Calculated properties

compound	space group	experiment	method	result
rhombohedral ordered In₁.₅Al₀.₅O₃	R3̄	-	r²SCAN+rVV10	energy of the next band above the CBM at the same k-point, relative to the CBM 3.77 eV; minimum VB1–VB2 splitting over states near the VBM 0.04 eV; smallest principal effective mass of holes 3.26 m_0; maximum eigenvalue of the hole effective-mass tensor 4.20 m_0; absolute VBM offset between spin channels 0.00 eV; energy separation to the next band at the valence band maximum 0.26 eV
tetragonal strontium gallium oxide Sr₃Ga₂O₆	I4/mmm	-	r²SCAN+rVV10	energy of the next band above the CBM at the same k-point, relative to the CBM 1.72 eV; minimum VB1–VB2 splitting over states near the VBM 0.08 eV; smallest principal effective mass of holes 0.82 m_0; absolute VBM offset between spin channels 0.00 eV; energy separation to the next band at the valence band maximum 0.12 eV
orthorhombic bismuth scandium sulfide BiScS₃	Pnma	-	r²SCAN+rVV10	energy of the next band above the CBM at the same k-point, relative to the CBM 0.48 eV; minimum VB1–VB2 splitting over states near the VBM 0.00 eV; smallest principal effective mass of holes 0.93 m_0; maximum eigenvalue of the hole effective-mass tensor 2.16 m_0; absolute VBM offset between spin channels 0.00 eV; energy separation to the next band at the valence band maximum 0.19 eV
rhombohedral ordered Cd₀.₈Zn₀.₂S	R3m	-	DFT (r2SCAN)	energy of the next band above the CBM at the same k-point, relative to the CBM 1.23 eV; minimum VB1–VB2 splitting over states near the VBM 0.00 eV; smallest principal effective mass of holes 0.76 m_0; maximum eigenvalue of the hole effective-mass tensor 3.44 m_0; absolute VBM offset between spin channels 0.00 eV; energy separation to the next band at the valence band maximum 0.00 eV
KCu2VS4	Ama2	-	DFT (r2SCAN)	energy of the next band above the CBM at the same k-point, relative to the CBM 0.08 eV; minimum VB1–VB2 splitting over states near the VBM 0.00 eV; smallest principal effective mass of holes 1.29 m_0; maximum eigenvalue of the hole effective-mass tensor 3.51 m_0; absolute VBM offset between spin channels 0.00 eV; energy separation to the next band at the valence band maximum 0.12 eV
monoclinic Cu₂GaAlSe₂S₂	C2	-	DFT (r2SCAN)	energy of the next band above the CBM at the same k-point, relative to the CBM 0.95 eV; minimum VB1–VB2 splitting over states near the VBM 0.03 eV; smallest principal effective mass of holes 0.85 m_0; maximum eigenvalue of the hole effective-mass tensor 1.30 m_0; absolute VBM offset between spin channels 0.00 eV; energy separation to the next band at the valence band maximum 0.08 eV
monoclinic Na₂Cd(SO₄)₂	C2/c	-	r²SCAN+rVV10	energy of the next band above the CBM at the same k-point, relative to the CBM 1.51 eV; minimum VB1–VB2 splitting over states near the VBM 0.00 eV; smallest principal effective mass of holes 2.25 m_0; maximum eigenvalue of the hole effective-mass tensor 8.57 m_0; absolute VBM offset between spin channels 0.00 eV; energy separation to the next band at the valence band maximum 0.21 eV
monoclinic Sm₃SbO₃	C2/m	-	r²SCAN+rVV10	energy of the next band above the CBM at the same k-point, relative to the CBM 0.40 eV; minimum VB1–VB2 splitting over states near the VBM 0.05 eV; smallest principal effective mass of holes 0.12 m_0; maximum eigenvalue of the hole effective-mass tensor 5.15 m_0; absolute VBM offset between spin channels 0.00 eV; energy separation to the next band at the valence band maximum 0.19 eV
rhombohedral lithium hafnium sulfide Li₄Hf₃S₈	R3̄m	-	r²SCAN+rVV10	energy of the next band above the CBM at the same k-point, relative to the CBM 0.00 eV; minimum VB1–VB2 splitting over states near the VBM 0.00 eV; smallest principal effective mass of holes 0.56 m_0; maximum eigenvalue of the hole effective-mass tensor 6.31 m_0; absolute VBM offset between spin channels 0.00 eV; energy separation to the next band at the valence band maximum 0.00 eV
tetragonal SiS2	I-42d	-	DFT (r2SCAN)	energy of the next band above the CBM at the same k-point, relative to the CBM 1.25 eV; minimum VB1–VB2 splitting over states near the VBM 0.19 eV; smallest principal effective mass of holes 1.32 m_0; maximum eigenvalue of the hole effective-mass tensor 1.43 m_0; absolute VBM offset between spin channels 0.00 eV; energy separation to the next band at the valence band maximum 0.58 eV
La2ZnO4	Pnma	-	DFT (r2SCAN)	energy of the next band above the CBM at the same k-point, relative to the CBM 1.01 eV; minimum VB1–VB2 splitting over states near the VBM 0.00 eV; smallest principal effective mass of holes 1.52 m_0; maximum eigenvalue of the hole effective-mass tensor 7.18 m_0; absolute VBM offset between spin channels 0.00 eV; energy separation to the next band at the valence band maximum 0.09 eV
monoclinic strontium lanthanum gallium oxide Sr₂LaGa₁₁O₂₀	Cm	-	r²SCAN+rVV10	energy of the next band above the CBM at the same k-point, relative to the CBM 1.77 eV; minimum VB1–VB2 splitting over states near the VBM 0.04 eV; smallest principal effective mass of holes 1.99 m_0; maximum eigenvalue of the hole effective-mass tensor 45.17 m_0; absolute VBM offset between spin channels 0.00 eV; energy separation to the next band at the valence band maximum 0.29 eV
hexagonal cadmium sulfide CdS	P6₃mc	CdS (wurtzite, zincblende): hole mass 0.8 m_e (300 K)	r²SCAN+rVV10	energy of the next band above the CBM at the same k-point, relative to the CBM 0.78 eV; minimum VB1–VB2 splitting over states near the VBM 0.00 eV; smallest principal effective mass of holes 1.20 m_0; maximum eigenvalue of the hole effective-mass tensor 1.33 m_0; absolute VBM offset between spin channels 0.00 eV; energy separation to the next band at the valence band maximum 0.00 eV
hexagonal silver gold aluminum oxide AgAuAl₂O₄	P6̄m2	-	DFT (r2SCAN)	energy of the next band above the CBM at the same k-point, relative to the CBM 1.79 eV; minimum VB1–VB2 splitting over states near the VBM 1.31 eV; smallest principal effective mass of holes 0.50 m_0; maximum eigenvalue of the hole effective-mass tensor 10.62 m_0; absolute VBM offset between spin channels 0.00 eV; energy separation to the next band at the valence band maximum 1.39 eV
wurtz-stannite Li₂CdGeS₄	-	-	r²SCAN+rVV10	energy of the next band above the CBM at the same k-point, relative to the CBM 0.57 eV; minimum VB1–VB2 splitting over states near the VBM 0.02 eV; smallest principal effective mass of holes 0.73 m_0; maximum eigenvalue of the hole effective-mass tensor 4.27 m_0; absolute VBM offset between spin channels 0.00 eV; energy separation to the next band at the valence band maximum 0.09 eV
wurtzite-derived MgGeN₂	-	-	DFT (r2SCAN)	energy of the next band above the CBM at the same k-point, relative to the CBM 2.39 eV; minimum VB1–VB2 splitting over states near the VBM 0.01 eV; smallest principal effective mass of holes 0.48 m_0; maximum eigenvalue of the hole effective-mass tensor 3.56 m_0; absolute VBM offset between spin channels 0.00 eV; energy separation to the next band at the valence band maximum 0.09 eV
KYSiS4	P21	-	DFT (r2SCAN)	energy of the next band above the CBM at the same k-point, relative to the CBM 0.50 eV; minimum VB1–VB2 splitting over states near the VBM 0.01 eV; smallest principal effective mass of holes 1.01 m_0; maximum eigenvalue of the hole effective-mass tensor 9.20 m_0; absolute VBM offset between spin channels 0.00 eV; energy separation to the next band at the valence band maximum 0.19 eV
orthorhombic cadmium beryllium telluride CdBe₂Te₃	Fdd2	-	r²SCAN+rVV10	energy of the next band above the CBM at the same k-point, relative to the CBM 0.23 eV; minimum VB1–VB2 splitting over states near the VBM 0.00 eV; smallest principal effective mass of holes 0.31 m_0; maximum eigenvalue of the hole effective-mass tensor 1.44 m_0; absolute VBM offset between spin channels 0.00 eV; energy separation to the next band at the valence band maximum 0.04 eV
trigonal zinc hafnium nitride ZnHfN₂	P3m1	-	r²SCAN+rVV10	energy of the next band above the CBM at the same k-point, relative to the CBM 2.12 eV; minimum VB1–VB2 splitting over states near the VBM 0.00 eV; smallest principal effective mass of holes 0.44 m_0; maximum eigenvalue of the hole effective-mass tensor 1.59 m_0; absolute VBM offset between spin channels 0.00 eV; energy separation to the next band at the valence band maximum 0.00 eV
NaCu2NbS4	Ama2	-	DFT (r2SCAN)	energy of the next band above the CBM at the same k-point, relative to the CBM 0.41 eV; minimum VB1–VB2 splitting over states near the VBM 0.00 eV; smallest principal effective mass of holes 0.86 m_0; maximum eigenvalue of the hole effective-mass tensor 8.14 m_0; absolute VBM offset between spin channels 0.00 eV; energy separation to the next band at the valence band maximum 0.49 eV
perovskite HoVO₃	-	-	r²SCAN+rVV10	energy of the next band above the CBM at the same k-point, relative to the CBM 0.02 eV; minimum VB1–VB2 splitting over states near the VBM 0.00 eV; smallest principal effective mass of holes 4.83 m_0; maximum eigenvalue of the hole effective-mass tensor 18.27 m_0; energy separation to the next band at the valence band maximum 0.07 eV
orthorhombic Li₂CdGeO₄	Pmn2₁	-	r²SCAN+rVV10	energy of the next band above the CBM at the same k-point, relative to the CBM 2.85 eV; minimum VB1–VB2 splitting over states near the VBM 0.00 eV; smallest principal effective mass of holes 1.21 m_0; maximum eigenvalue of the hole effective-mass tensor 11.73 m_0; absolute VBM offset between spin channels 0.00 eV; energy separation to the next band at the valence band maximum 0.00 eV
paraelectric LiNbO₃	-	-	r²SCAN+rVV10	energy of the next band above the CBM at the same k-point, relative to the CBM 1.05 eV; minimum VB1–VB2 splitting over states near the VBM 0.00 eV; smallest principal effective mass of holes 2.55 m_0; maximum eigenvalue of the hole effective-mass tensor 2.65 m_0; absolute VBM offset between spin channels 0.00 eV; energy separation to the next band at the valence band maximum 0.26 eV
Ag7PS6	P213	-	DFT (r2SCAN)	energy of the next band above the CBM at the same k-point, relative to the CBM 0.64 eV; minimum VB1–VB2 splitting over states near the VBM 0.00 eV; smallest principal effective mass of holes 4.89 m_0; maximum eigenvalue of the hole effective-mass tensor 4.89 m_0; absolute VBM offset between spin channels 0.00 eV; energy separation to the next band at the valence band maximum 0.02 eV
tetragonal strontium magnesium titanium oxide Sr₂MgTi₃O₉	P4/mmm	-	r²SCAN+rVV10	energy of the next band above the CBM at the same k-point, relative to the CBM 0.03 eV; minimum VB1–VB2 splitting over states near the VBM 0.00 eV; smallest principal effective mass of holes 1.73 m_0; maximum eigenvalue of the hole effective-mass tensor 2.03 m_0; absolute VBM offset between spin channels 0.00 eV; energy separation to the next band at the valence band maximum 0.00 eV
monoclinic copper cadmium aluminum telluride CuCdAlTe₃	Cm	-	r²SCAN+rVV10	energy of the next band above the CBM at the same k-point, relative to the CBM 0.98 eV; minimum VB1–VB2 splitting over states near the VBM 0.20 eV; smallest principal effective mass of holes 0.19 m_0; maximum eigenvalue of the hole effective-mass tensor 22.95 m_0; absolute VBM offset between spin channels 0.00 eV; energy separation to the next band at the valence band maximum 0.25 eV
CuAuAl2O4	P-6m2	-	DFT (r2SCAN)	energy of the next band above the CBM at the same k-point, relative to the CBM 1.90 eV; minimum VB1–VB2 splitting over states near the VBM 0.18 eV; smallest principal effective mass of holes 0.58 m_0; maximum eigenvalue of the hole effective-mass tensor 7.25 m_0; absolute VBM offset between spin channels 0.00 eV; energy separation to the next band at the valence band maximum 0.28 eV
Ho2Mn2O7	Fd-3m	-	r²SCAN+rVV10	energy of the next band above the CBM at the same k-point, relative to the CBM 0.00 eV; minimum VB1–VB2 splitting over states near the VBM 0.00 eV; smallest principal effective mass of holes 2.22 m_0; maximum eigenvalue of the hole effective-mass tensor 2.22 m_0; absolute VBM offset between spin channels 0.14 eV; energy separation to the next band at the valence band maximum 0.00 eV
SrNdCuS3	Pnma	-	DFT (r2SCAN)	energy of the next band above the CBM at the same k-point, relative to the CBM 0.49 eV; minimum VB1–VB2 splitting over states near the VBM 0.00 eV; smallest principal effective mass of holes 0.85 m_0; maximum eigenvalue of the hole effective-mass tensor 2.88 m_0; absolute VBM offset between spin channels 0.00 eV; energy separation to the next band at the valence band maximum 0.03 eV
rhombohedral calcium tungsten oxide Ca₃WO₆	R3̄	-	r²SCAN+rVV10	energy of the next band above the CBM at the same k-point, relative to the CBM 0.23 eV; minimum VB1–VB2 splitting over states near the VBM 0.01 eV; smallest principal effective mass of holes 4.66 m_0; maximum eigenvalue of the hole effective-mass tensor 6.47 m_0; absolute VBM offset between spin channels 0.00 eV; energy separation to the next band at the valence band maximum 0.15 eV
tetragonal Ba₂CdGe₂O₇	P4̄2₁m	-	r²SCAN+rVV10	energy of the next band above the CBM at the same k-point, relative to the CBM 2.30 eV; minimum VB1–VB2 splitting over states near the VBM 0.00 eV; smallest principal effective mass of holes 2.79 m_0; maximum eigenvalue of the hole effective-mass tensor 5.85 m_0; absolute VBM offset between spin channels 0.00 eV; energy separation to the next band at the valence band maximum 0.20 eV
CuHg2GaS4	I-4	-	DFT (r2SCAN)	energy of the next band above the CBM at the same k-point, relative to the CBM 2.18 eV; minimum VB1–VB2 splitting over states near the VBM 0.00 eV; smallest principal effective mass of holes 0.90 m_0; maximum eigenvalue of the hole effective-mass tensor 0.97 m_0; absolute VBM offset between spin channels 0.00 eV; energy separation to the next band at the valence band maximum 0.00 eV